Computed values

Calculations on orthorhombic barium disilicide [Pnma] with DD-RSH-CAM yield a computed bandgap energy of 1.4 eV. Measurements on it find a band gap of 1.3 eV. Calculations on InAl2AsSb2 [P3m1] with MS1 yield a V/N of 29 Å3/atom.